Calculated properties

| crystal | symmetry | system | method | remark | surface energy σ [J m-2] |
|---|---|---|---|---|---|
| RhSbTe (210) surface | P2_13 | - | r2SCAN | - | 1.10 |
| Li3YMg4 | P4/mmm | (104) surface | r2SCAN | - | 0.79 |
| ZnCr5Se8 | C2/m | (001) surface | r2SCAN | - | 0.39 |
| CuScAs2O7 | C2 | (201) surface | r2SCAN | - | 0.57 |
| ZnGaAsS (11-20) surface | R3m | - | r2SCAN+rVV10 | - | 0.73 |
| W3CoB3 (010) surface | Cmcm | treated as non-magnetic | r2SCAN | - | 3.54 |
| Hf3As2 (201) surface | Pnma | - | r2SCAN | - | 1.68 |
| TbScTe (111) surface | P4/nmm | - | PBEsol | - | 1.05 |
| Fe3Co4Ge (0001) surface | R-3m | - | r2SCAN | - | 2.15 |
| PbY2Te4 (111) surface | P2/m | - | r2SCAN+rVV10 | - | 0.41 |
| SrZn5 | Pnma | (101) surface | r2SCAN | - | 0.88 |
| ErNi4P2 (211) surface | P4_2/mnm | treated as non-magnetic | r2SCAN | - | 1.67 |
| chalcopyrite BeSiAs2 | I-42d | (110) surface | r2SCAN | - | 1.00 |
| TaTe5 | Cmcm | (041) surface | r2SCAN+rVV10 | - | 0.19 |
| Ti3CuO (130) surface | Cmcm | - | r2SCAN | - | 1.86 |
| SrAu2O4 (121) surface | I4_1/a | - | r2SCAN | may be polar | 1.35 |
| Hf3Ti2Al3 (10-11) surface | P6_3/mcm | - | r2SCAN | - | 2.09 |
| KSrCu2Te4 (100) surface | I4mm | - | r2SCAN+rVV10 | - | 0.49 |
| rhodium(III) oxide(II) | - | (102) surface plane | r2SCAN | - | 1.88 |
| Hf7ZrO16 | P1 | (10-1) surface | r2SCAN | - | 1.45 |
| Mg2AuInS4 (001) surface | Cm | - | r2SCAN | perhaps lowered by a distortion | 0.40 |
| Al5As3S3 | Cm | (110) surface | r2SCAN | - | 0.77 |
| CdP4 | P21/c | (111) surface | r2SCAN | - | 0.65 |
| La2InO2 (107) surface | I4/mmm | - | r2SCAN | - | 0.76 |
| Ba2YIrO6 | Fm-3m | (100) surface | r2SCAN | - | 1.19 |
| La3AlO6 (221) surface | Cmc2_1 | - | r2SCAN+rVV10 | may be polar | 1.19 |
| YCrGeO5 (130) surface | Pbam | - | r2SCAN+U | - | 1.69 |
| Mg3Si4O10(O2) | Cc | (001) surface plane | r2SCAN+rVV10 | - | 0.12 |
| cubic SZO (100) surface | - | - | r2SCAN | - | 1.18 |
| ordered Mg0.25Zn0.75Se (211) surface | P-43m | - | r2SCAN | - | 0.65 |
| CdSnGeAsP | P1 | (010) surface | r2SCAN | - | 0.68 |
| trigonal chromium sesquisulfide (2-1-14) surface | - | - | r2SCAN | - | 0.80 |